## Fe7 Ga1 (P4/mmm), (112) slab
DFT (r2SCAN) results
E_surf: 2.29 J m-2

## Ca7 Ge1 O48 Ru16 (P31m), (10-10) slab
DFT (r2SCAN) results
E_surf: 1.48 J m-2